Crystal  Case  Functional  Remark  E_th (thermochemical, 0 K) [eV]
the gas-phase dissociative ionization e⁻ + HOI → IO + H⁺ + 2 e⁻  -  CCSD(T)//ωB97X-D3(BJ)  not checked against measurements  17.73
process NiPr(g) + e⁻ → (CH3)2CN(g) + H⁺(g) + 2e⁻  parent molecule: isopropylnitrene  r2SCAN-D4//ωB97X-D3(BJ)  not checked against measurements  14.78
gas-phase negative ion formation via e⁻ + SeCl2 → SeCl + Cl⁻  -  ωB97M-V//ωB97X-D3(BJ)  not checked against measurements  -1.13
the gas-phase dissociative electron attachment e⁻ + MoO(acac)2 → MoO(acac) + acac⁻  acac: acetylacetonato  ωB97M-V//ωB97X-D3(BJ)  not checked against measurements; a ground state's spin is unsure  1.73
gas-phase dissociative electron attachment e⁻ + B(NMe2) → B⁻ + NMe2  -  r2SCAN-D4//ωB97X-D3(BJ)  not checked against measurements  4.40
gas-phase dissociative ionization e⁻ + SiMe(OMe)3 → SiMe(OMe)2 + OCH3⁺ (rearranged) + 2 e⁻  -  CCSD(T)//ωB97X-D3(BJ)  not checked against measurements  12.49
gas-phase dissociative ionization e⁻ + ZnMe(OH) → ZnMe⁺ + OH + 2 e⁻  -  CCSD(T)//ωB97X-D3(BJ)  not checked against measurements  11.74
electron-impact ion-pair formation from gas-phase SiClBrI giving SiClI⁺ and Br⁻  -  CCSD(T)//ωB97X-D3(BJ)  not checked against measurements  7.97